Computed values

When LaY2Sc2 (P4/mbm) is calculated with r²SCAN, the a-axis lattice constant is 9.290 Å, the c is 3.647 Å, the calculated density is 4.291 g/cc, the nearest-neighbor distance averaged over all atoms is 3.283 Å and the smallest interatomic separation is 3.109 Å.

We ran PET-OMat-S (machine-learned potential) on Y4SiPTeSe (P2/m, No. 10) and found that its transverse sound velocity v_t of the polycrystalline aggregate is 2.884 km/s and its Debye temperature Θ_D from the average sound velocity is 324.0 K.

When the YZrCo2 (110) surface (P4/mmm, No. 123) (4.5 Å thick film) is calculated with GGA-PBEsol (remark: doubtful), the mean density of states in a window of roughly ±0.2 eV centred on E_F is 1.079 states/eV per atom.

When Au2Ga2Sb (P63/mmc, No. 194) is calculated with PET-OMat-S (machine-learned potential), the lowest Γ-point phonon frequency excluding acoustic modes (imaginary reported as negative) is 22.42 1/cm.

When WPt2Cu (P4/mmm) is calculated with PET-MAD-S 1.6 (machine-learned potential), the single-crystal elastic constant C44 is 134.5 GPa, the Hill-averaged Poisson ratio is 0.279, the polycrystalline longitudinal elastic wave velocity v_l is 4.423 km/s, the transverse sound velocity v_t of the polycrystalline aggregate is 2.450 km/s and the Debye temperature Θ_D from the average sound velocity is 333.5 K.

We ran LDA on the Zr2AlC (11-20) surface (R-3m, No. 166) (6.6 Å thick film) and found that its work function Φ is 3.3 eV.

We ran HLE17 on a Bi dopant on a S site (Bi_S) (site 2 of 6) in Mg3Cd4S6Se (Cm, No. 8) (1 out of 12) and found that its total spin magnetic moment of the cell is 1.004 μB and its largest atomic spin magnetic moment is 0.396 μB.

We ran BLYP on a neutral Sn-site vacancy (V_Sn) in SnPtO4 (P2/m, No. 10) (vs. pure elements, 24 atoms/cell) (remark: doubtful: it includes the strain energy of another functional's geometry) and found that its defect formation enthalpy ΔH_f is 6.3 eV.

We ran PET-OMat-S (machine-learned potential) on Fe4MnSi7 (C2/m) (far pair) and found that its defect pairing energy (negative when pairing is favourable) is -0.150 eV.

We ran HSE06 on RbBrCl2 (P63/mmc, No. 194) and found that its computed largest gap near E_F is 3.813 eV and its computed HOMO-LUMO energy gap ΔE_HL is 3.813 eV.

When LaRhAgGa2 (Cmme, No. 67) is calculated with GGA-PBEsol, the mean density of states in a window of roughly ±0.4 eV centred on E_F is 0.552 states/eV per atom.

When Ta2Mo4B3C (Amm2, No. 38) is calculated with r²SCAN, the E_f is -0.3 eV atom⁻¹.

We ran LDA on the Pt5Au4 (110) surface (I4/mmm, No. 139) (12.0 Å thick film) and found that its work function Φ is 5.6 eV.

We ran BEEF-vdW on the TaNb6Ru7 (110) surface (C2/m, No. 12) (8.5 Å thick film) and found that its mean density of states in a window of roughly ±0.2 eV centred on E_F is 0.823 states/eV per atom.

When a neutral Sb self-interstitial (Sb_i) in In7P6Sb (R3m, No. 160) (42-atom supercell) is calculated with r²SCAN, the computed HOMO-LUMO energy gap ΔE_HL is 0.000 eV.

When PdNi4AlP (P4/mmm, No. 123) is calculated with HISS, the mean density of states in a window of roughly ±0.4 eV centred on E_F is 0.127 states/eV per atom.

We ran r2SCAN+D3(BJ) on Mg substituting for Bi (next to 6 Te) in Bi2Sb4Se3Te6 (P3m1) (1 in 6) and found that its a-axis lattice constant is 4.211 Å, its c is 30.38 Å, its ⟨d⟩ from the doped site to its 6 NNs is 2.987 Å and its change in cell volume per atom is -1.170 %.

When WMo2AlN4 (P3m1) is calculated with rev-vdW-DF2 (remark: doubtful: it includes the strain energy of another functional's geometry), the E_f is -0.6 eV atom⁻¹.

We ran r²SCAN on a Si dopant on a P site (Si_P) (site 3 of 3) in Al4NP3 (R3m, No. 160) (1 out of 12) and found that its a-axis lattice constant is 3.679 Å, its c is 36.75 Å, its ⟨d⟩ from the doped site to its 4 NNs is 2.396 Å and its change in cell volume per atom is 0.526 %.

We ran r²SCAN on the TiRhAs (10-10) surface (P-62m, No. 189) (16.7 Å thick film) and found that its surface energy per unit area is 2.0 J/m^2.

When TaNb4N5 (Cm) is calculated with AM05 (remark: doubtful: it includes the strain energy of another functional's geometry), the E_f is -1.3 eV atom⁻¹.

We ran TM on Sr2MgSn (Fm-3m, No. 225) (remark: doubtful: it includes the strain energy of another functional's geometry) and found that its E_f is -0.4 eV atom⁻¹.

When a sheet of MnNi2S6 (C2/m) (2 layers) is calculated with r2SCAN+rVV10, the IP is 5.9 eV.

When the (11-20) surface of GaAl3As3Sb (P3m1) (6.1 Å film) is calculated with HSE06, the computed VBM–CBM gap is 1.3 eV.